Computed values

At the PBEsol level, Ga4Al3P3Sb4 (R3m) (+2.25% shear strain between [0001] and [1-100]) shows a lowest Γ-point phonon frequency excluding acoustic modes (imaginary reported as negative) of 29.64 cm^-1.

According to r²SCAN, KCsSbH (P3m1) has a lowest Γ-point phonon frequency excluding acoustic modes (imaginary reported as negative) of 35.91 cm^-1.

According to PBEsol, Hg6S2Se3Te (P3m1) has a lowest Γ-point phonon frequency excluding acoustic modes (imaginary reported as negative) of 14.53 cm^-1, a directionally averaged lattice thermal conductivity κ_L at 300 K of 0.418 W m⁻¹ K⁻¹, a lattice thermal conductivity perpendicular to the c axis at 300 K of 0.451 W m⁻¹ K⁻¹ and a lattice thermal conductivity (κ_xx + κ_yy + κ_zz)/3 at 300 K with one isotope per element of 0.419 W m⁻¹ K⁻¹.

At the PBEsol level, Au4PtBa (Cmmm) shows a lowest Γ-point phonon frequency excluding acoustic modes (imaginary reported as negative) of 48.60 cm^-1.

At the PBEsol level, Mg3Sc4Ta (P4/mmm) shows a lowest Γ-point phonon frequency excluding acoustic modes (imaginary reported as negative) of 60.29 cm^-1.

According to r²SCAN, BiScS3 (R3c) (uniaxially strained by +0.8% along [1-100]) has a lowest Γ-point phonon frequency excluding acoustic modes (imaginary reported as negative) of 48.37 cm^-1.

At the SevenNet-0 (machine-learned potential) level, Ru2LuP2 (I4/mmm) shows a lowest Γ-point phonon frequency excluding acoustic modes (imaginary reported as negative) of -35.05 cm^-1.

At the PET-OMat-S (machine-learned potential) level, Al2PdZr2 (P4/mbm) shows a lowest Γ-point phonon frequency excluding acoustic modes (imaginary reported as negative) of 60.32 cm^-1.

According to PBEsol, Cd3Hg2S4Te (R3m) (remark: metallic, and in good metals electrons carry most of the heat; the lattice part leaves out scattering by electrons, so may be too high) has a lowest Γ-point phonon frequency excluding acoustic modes (imaginary reported as negative) of 17.08 cm^-1, a directionally averaged lattice thermal conductivity κ_L at 300 K of 1.025 W m⁻¹ K⁻¹, a lattice thermal conductivity perpendicular to the c axis at 300 K of 1.363 W m⁻¹ K⁻¹ and a lattice thermal conductivity (κ_xx + κ_yy + κ_zz)/3 at 300 K with one isotope per element of 1.044 W m⁻¹ K⁻¹.

At the PET-OMat-S (machine-learned potential) level, GaPt2Ti3 (P4/mmm) shows a lowest Γ-point phonon frequency excluding acoustic modes (imaginary reported as negative) of 63.48 cm^-1.

According to HSE06, Ba4GeP (P4/mmm) has a lowest Γ-point phonon frequency excluding acoustic modes (imaginary reported as negative) of 31.87 cm^-1.

At the r2SCAN+rVV10 level, Sn2Ge3SeTe4 (R3m) (-2.4% biaxial strain in the (11-20) plane, other dimensions held) shows a lowest Γ-point phonon frequency excluding acoustic modes (imaginary reported as negative) of 36.37 cm^-1.